DFT results

HSE06 predicts that Ag3VF7 (Cm, monoclinic) (constrained to the Ag3MnF7 lattice) has a maximum atom-resolved spin moment of 0.968 Bohr magnetons.